HISS run on monoclinic HfO2 in P21/c, vacancy of Hf, net spin 0 μB at charge -2 and 1 μB at charge -3, in a metastable form at charge -3 (remark: one charge is never the lowest (negative U); a lower electronic state was found; the carrier changes its orbital on the way; one vibration describes it poorly; such barriers missed their lab check, and real ones can be far lower) finished: Marcus-theory energy barrier to electron capture, initial charge -2 = 0.01 eV
HISS run on w-AlN, substitutional Si impurity at the N site, total magnetization (μB): 0 for q = +5, 1 for q = +4, metastable minimum for q = +4 (remark: the same atoms are lower as another defect; it has rearranged away from the named sites; one charge is never the lowest (negative U); an unsure charge correction; the carrier changes its orbital on the way; one vibration describes it poorly; such barriers missed their lab check, and real ones can be far lower) finished: Marcus-theory energy barrier to electron capture, initial charge +5 = 0.59 eV, classical hole trapping barrier from configuration-coordinate potential energy curves, defect charge +4 before capture = 0.03 eV, hole capture barrier from Marcus theory (initial charge state +4) = 0.04 eV
DD-r²SCAN run on β-Si3N4, substitutional P impurity at the Si site, total magnetization (μB): 1 for q = 0, 0 for q = -1, metastable minimum for q = 0 (remark: one charge is never the lowest (negative U); it has rearranged away from the named sites; one vibration describes it poorly; other motions may carry the capture; such barriers missed their lab check, and real ones can be far lower) finished: Marcus-theory energy barrier to electron capture, initial charge 0 = 0.03 eV
HSE06 run on diamond cubic Si in Fd-3m, Rh at a substitutional site, total magnetic moment 1 μB for q = 0 and 0 μB for q = -1 (remark: such barriers missed their lab check, and real ones can be far lower) finished: Marcus-theory energy barrier to electron capture, initial charge 0 = 0.01 eV, hole capture barrier from Marcus theory (initial charge state -1) = 0.63 eV
HSE06 run on wurtzite GaN in P63mc, vacancy of N, net spin 0 μB at charge +1 and 1 μB at charge 0 (remark: from an extrapolated curve; such barriers missed their lab check, and real ones can be far lower) finished: Marcus-theory energy barrier to electron capture, initial charge +1 = 0.13 eV, hole capture barrier from Marcus theory (initial charge state 0) = 1.98 eV
HSE06 run on bixbyite In2O3 in Ia-3, H–vacancy complex (H_i–V_O), total magnetic moment 0 μB for q = +3 and 1 μB for q = +2 (remark: one charge is never the lowest (negative U); the pair isn't bound at some charges; the host also self-traps holes; from an extrapolated curve; such barriers missed their lab check, and real ones can be far lower) finished: hole capture barrier from Marcus theory (initial charge state +2) = 1.96 eV
HSE06 run on 4H-SiC, substitutional Be impurity at the C site, C(k) site, total magnetization 2 μ_B (q = 0) and 1 μ_B (q = -1) (remark: the same atoms are lower as another defect; the spin is unsure; the carrier changes its orbital on the way; such barriers missed their lab check, and real ones can be far lower) finished: Marcus-theory energy barrier to electron capture, initial charge 0 = 0.64 eV, hole capture barrier from Marcus theory (initial charge state -1) = 0.86 eV
HSE06 run on zincblende Si0.5Ge0.5, substitutional Hg impurity at the Si site, ordered compound, not a random alloy, M_tot(q = 0) = 2 μB, M_tot(q = -1) = 1 μB (remark: the spin is unsure; other motions may carry the capture; the carrier changes its orbital on the way; such barriers missed their lab check, and real ones can be far lower) finished: hole capture barrier from Marcus theory (initial charge state -1) = 0.14 eV
r2SCAN run on beta-Ga2O3 in C2/m, vacancy of O, on the O site with 3 Ga neighbours at a mean 1.91 Å, net spin 0 μB at charge +2 and 1 μB at charge +1, in a metastable form at charge +2 (remark: one charge is never the lowest (negative U); one vibration describes it poorly; the host also self-traps holes; from an extrapolated curve; such barriers missed their lab check, and real ones can be far lower) finished: hole capture barrier from Marcus theory (initial charge state +1) = 0.01 eV
HISS run on InGaZnO4 in P2/m, vanadium (V, which isn't a vacancy) on Ga's site, with its cations ordered, net spin 0 μB at charge +2 and 1 μB at charge +1 (remark: such barriers missed their lab check, and real ones can be far lower) finished: Marcus-theory energy barrier to electron capture, initial charge +2 = 0.26 eV, classical hole trapping barrier from configuration-coordinate potential energy curves, defect charge +1 before capture = 0.02 eV, hole capture barrier from Marcus theory (initial charge state +1) = 0.01 eV
HSE06 run on diamond-cubic Ge, Pt at a substitutional site, total magnetic moment 1 μB for q = +1 and 0 μB for q = 0 (remark: the spin is unsure; such barriers missed their lab check, and real ones can be far lower) finished: Marcus-theory energy barrier to electron capture, initial charge +1 = 1.05 eV, classical hole trapping barrier from configuration-coordinate potential energy curves, defect charge 0 before capture = 0.01 eV, hole capture barrier from Marcus theory (initial charge state 0) = 0.01 eV
r2SCAN run on alpha-quartz SiO2 in P3_221, Si vacancy, total magnetic moment 0 μB for q = -2 and 1 μB for q = -3 (remark: a lower electronic state was found; an unsure charge correction; other motions may carry the capture; one vibration describes it poorly; from an extrapolated curve; such barriers missed their lab check, and real ones can be far lower) finished: hole capture barrier from Marcus theory (initial charge state -3) = 0.10 eV